First-principles data

| formula | system | theory | remark | C_Q(¹⁷O) [MHz] | asymmetry η_Q of the quadrupole coupling tensor |
|---|---|---|---|---|---|
| a-In–Ga–Zn–O with cation ratio In:Ga:Zn = 2:2:1 | O atom (bonded to 1 In, 1 Ga and 2 Zn; 3.51 Å from the defect) at interstitial H (charge +1; as a hydroxyl; nearest metals Ga at 2.3 Å, Ga at 2.3 Å, Zn at 2.4 Å, Zn at 2.5 Å and In at 2.6 Å) | r2SCAN | such values missed their lab check; a learned potential made the glass; includes a lasting rearrangement of the glass | 2.46 | 0.15 |